{"compound": "the reaction RhCl(CO)* → RhCl* + CO* on Rh(100)", "method": "rev-vdW-DF2", "r(Rh···C) of the scissile bond in the transition structure [Å]": 2.72, "abs(ν_imag) at the TS, rigid slab [cm⁻¹]": 141, "net Bader charge on the adsorbate in the activated complex [e]": -0.43, "zero-point vibrational energy correction to the forward reaction barrier [eV]": -0.02}